DFT results

At the r2SCAN0 level, CdHg2Te6Zn3 in #6 shows a theoretical widest gap near the Fermi level of 1.984 eV and a theoretical gap between filled and empty levels of 1.984 eV.
According to PBEsol, GaRh5Y6 in #71 has a bulk modulus of 111 GPa.
At the HSE06 level, a (100)-oriented slab of Pd3W (~9 Å thick ({0001} of the parent hexagonal lattice)) shows a density of states within about 0.2 eV of the Fermi level of 0.574 states/eV per atom.
At the PBEsol level, the (010) surface of VCr5 in Cmmm (12.0 Å film) shows a work function of 4.89 eV.
According to PET-OMat-S (machine-learned potential), a (11-20) slab of CoCu2Ni3 in #156 (7.4-Å-thick slab) has a surface energy of 2.20 J/m2.
According to r2SCAN+rVV10, a (101) slab of In2Ni4Sr in #140 (8.3-Å-thick slab) has a work function of 3.54 eV.
According to r2SCAN+D3(BJ), a neutral vacancy on the Ba sublattice (V_Ba) in Ba2CdF2Se2 in #115 (supercell of 28 atoms) (remark: doubtful) has a net spin moment of the cell of 0.433 μB and a largest spin moment on one atom of 0.068 μB.
According to HISS+SOC, a (11-20) slab of Mg2Se2Te3Zn3 in #160 (8.5-Å-thick slab) has an electron affinity of 3.19 eV.
According to vdW-DF2, SiTi in #63 has a volume of 15.6 Å³/atom.
At the PBEsol level, a (001) slab of C2FeY2 in #12 (5.6-Å-thick slab) shows a work function of 2.23 eV.
At the r2SCAN level, KO5RuSr2 in #71 (remark: not the ground state) shows a magnetic moment of 0.33 μB/atom.
According to PBEsol, a neutral Co vacancy (14-fold site) in Fe2Co3Pt in P4/mmm (24-atom cell) has a density of states within about 0.4 eV of the Fermi level of 0.890 states/eV per atom, a spin polarisation near the Fermi level of -46.41 %, a net spin moment of the cell of 41.95 μB and a largest spin moment on one atom of 2.746 μB.
According to optB86b-vdW, a neutral Al-on-Zn antisite (next to 3 Al and 9 Zn) in Zn4Al3 in P63/m (28-atom cell) has a density of states within about 0.4 eV of the Fermi level of 0.360 states/eV per atom.
At the PBEsol level, a substitutional Mg impurity at the W site (Mg_W) in α-O3W in #130 (substitution level 1/8) (remark: doubtful: the cells may differ in a second way, such as a distortion that only some of them made, so their differences needn't come from the stated change) shows a substitution energy of 7.94 eV.
At the PBEsol level, Co3Fe3Pt2 in #69 shows a magnetic moment of 1.70 μB/atom.
According to r2SCAN, a (010) slab of ordered In0.5Al0.5N in #33 (13.3-Å-thick slab) has an electron affinity of 4.00 eV.